- cesium heptafluorotungstate(VI) (space group Pa$\bar{3}$, cubic): r²SCAN average phonon frequency of the Cs atoms 59 cm^-1, average phonon frequency of the W atoms 202 cm^-1, average phonon frequency of the F atoms 339 cm^-1
- beta-zinc diphosphide, evaluated at temperature T = 600 K: r²SCAN median heat-carrier MFP 150 nm, median phonon group velocity (heat-carrying modes) 3.1 km/s, κ-weighted median phonon relaxation time 43 ps